Computed values

Formula, Space group, Case, Method, Remark, Result
MnFe2Ni3, "P2/m, no. 10", -, PBEsol, -, mean atomic volume 10.8 Å³ per atom
Sn2GeSi, P3m1, "neutral Ge-on-Si antisite (next to 1 Ge and 3 Sn), 32-atom cell, from the pure elements", r2SCAN, -, formation energy E_f -0.18 eV
2H-tungsten(IV) telluride, "P63/mmc, no. 194", "2D sheet, 2-layer slab", rev-vdW-DF2, doubtful, average interlayer spacing 7.106 angstrom
Si2GeSn, "R3m, no. 160", "(11-20) face, H-terminated 6.2 Å slab", PBE, doubtful: the reference from which the result counts may be unsound, surface formation energy with respect to the bulk and H2 molecules 0.145 J m⁻²
PdNi2, Immm, -, PBEsol, -, N(E) within ~0.2 eV of E_F 1.626 states/eV per atom; average Fermi velocity 2.471 10⁵ m/s; near-E_F spin polarization -80.62 %; largest atomic spin magnetic moment 0.705 μ_B
WMoC, "P21212, no. 18", -, r2SCAN, -, mean atomic volume 12.4 Å³ per atom
beta-indium(II) selenide, -, "Bi on the Se site, 1/16 substitution", HSEsol, doubtful, cell spin magnetic moment 0.011 μ_B; largest atomic spin magnetic moment 0.002 μ_B
BaCu2PAs, "I4mm, no. 107", "(100) face, film thickness 6.1 Å", PBEsol, -, calculated energy gap 0.00 eV
Nb2CN, "P-3m1, no. 164", "ε_biaxial = +2%, strain plane (0001)", PBEsol, -, N(E) within ~0.4 eV of E_F 0.426 states/eV per atom
alpha-dititanium trioxide, -, "(0001) face, film thickness 4.7 Å", PBE, -, N(E) within ~0.2 eV of E_F 0.662 states/eV per atom
MgHgI4, "P21/m, no. 11", "neutral I-on-Hg antisite, cell size N_atoms = 24", PBE+D3(BJ), -, mean outward NN displacement Δr around the defect 0.163 angstrom; largest displacement magnitude among host-lattice atoms 0.917 angstrom
CoCu2, Fm-3m, "(110) surface, 7.8 Å film", PBEsol, -, vacuum work function 4.02 eV